First-principles data

Ag2TiTeO6 (R3) by r²SCAN shifted to the HSE06 gap → theoretical onset above band gap 0.38 eV, onset of direct absorption at 10 per μm 3.65 eV, direct absorption at 589 nm 0.00 per μm, efficiency of an ideal solar cell 0.5 μm thick by direct absorption 8.1 %
YAuSnTe3 (P21/m) by r²SCAN+rVV10 shifted to the HSE06 gap → theoretical onset above band gap 0.40 eV, onset of direct absorption at 10 per μm 1.90 eV, direct absorption at 589 nm 29 per μm, efficiency of an ideal solar cell 0.5 μm thick by direct absorption 20.5 %